First-principles data

m-HfO2, Nb(Hf)-Va(O) associate, charge -1, spin 1, on the O site with 4 Hf at a mean 2.20 Å, about C1 symmetry, nucleus: Nb with 6 O at 2.12 to 2.26 Å, part of the defect and with the most spin / PBEsol on HSE06 geometries (remark: not checked against measurements) / C_Q(⁹³Nb) -26.9 MHz
monoclinic ZrO2 in P2_1/c, Nb(Zr)-Sc(Zr) associate, charge -1, spin 1/2, about C1 symmetry, nucleus: Nb with 7 O at 1.96 to 2.31 Å, part of the defect and with the most spin / PBEsol on HSE06 geometries (remark: not checked against measurements) / C_Q(⁹³Nb) 102 MHz